Computed values

When the (010) surface of Ru₃Pt₂Ni (#8) (5.4 Å film) is calculated with HSE, the theoretical energy gap is 0.00 eV.